Calculated properties

## B19 WIr, (001) facet
RPBE results
remark: on (001), next to Ir and W
barrier to splitting gaseous H2O in RPBE: 0.60 eV
barrier to splitting adsorbed H2O in RPBE: 0.73 eV
transition-state energy for splitting H2O in RPBE: 0.60 eV
energy of H2O's fragments side by side in RPBE: -0.18 eV

## Al2 Zn1 Zr1 (space group P4/mmm), (111) facet
RPBE results
remark: on (111), O next to Zr, H to Al and Zr
barrier to splitting gaseous H2O in RPBE: 0.26 eV
barrier to splitting adsorbed H2O in RPBE: 0.68 eV
transition-state energy for splitting H2O in RPBE: 0.26 eV
energy of H2O's fragments side by side in RPBE: -0.92 eV

## Ti2CuHg (space group P4/nmm), (001) surface
RPBE results
remark: on (001), nearest to Hg
barrier to splitting gaseous H2O in RPBE: 1.86 eV
transition-state energy for splitting H2O in RPBE: 1.86 eV